Calculated properties

Calculations on Pb2KRbAs2 (No. 156) with r2SCAN yield a cell length a of 4.322 angstrom and a length of lattice vector c of 12.78 angstrom.
Calculations on the V_Ge^{0} defect (site 2 of 2) in YGe2TaO8 (No. 82) (24-atom supercell, referenced to the pure elements) with r2SCAN yield a defect formation energy of 10.66 eV.
Calculations on the (11-20) face of CdBaOS (No. 186) (8.3 Å thick film) with r2SCAN yield a conduction band minimum below the vacuum level of 2.19 eV.
With PBEsol, we obtain for the (100) face of Rh2EuGe2 (No. 139) (4.1 Å thick film) a calculated electronic band gap of 0.00 eV.
With r2SCAN, we obtain for a (001) film of Y2Pt6Al (about 12 Å thick (on the ordered crystal's own axes), with Cu for the outermost Pt) an electron work function of 4.16 eV.
With HSE06, we obtain for the (010) surface of Cs2PdS2 (Immm) (7.4 Å film) a calculated electronic band gap of 2.12 eV.
Calculations on Sn6Ru4Sc (No. 121) with PET-OMAD-S (machine-learned potential) yield a softest optical mode frequency at q = 0 (negative if unstable) of 45.50 1/cm.
With r2SCAN, we obtain for the V_Ti^{0} defect (8-fold site) in Mo2Ti3Si3 (No. 38) (32 atoms/cell) an average outward movement of the atoms coordinating the defect site of -0.101 angstrom and a largest host-atom relaxation distance of 0.239 angstrom.
With DD-RSH-CAM, we obtain for ordered In1.5Al0.5Se3 (No. 8) a calculated largest Eg near the Fermi energy of 1.281 eV and a calculated energy gap between occupied and unoccupied states of 1.281 eV.
With PBEsol, we obtain for the (101) surface of TiAu2 (I4/mmm) (12.7 Å film) a total magnetic moment per atom of 0.14 μB per atom.
Calculations on the Ta_V defect in H2VO3 (No. 15) (doped with 25% tantalum) with rVV10 yield a total magnetization of the cell of 4 Bohr magnetons and a largest single-site spin moment (m_max) of 1.052 Bohr magnetons.
With PBEsol, we obtain for a film, in (010) orientation, of Cu5Pd6Ge (≈13-Å-thick layer with the outermost Cu substituted by Ag, indices in the ordered crystal's lattice basis) a calculated electronic band gap of 0.00 eV.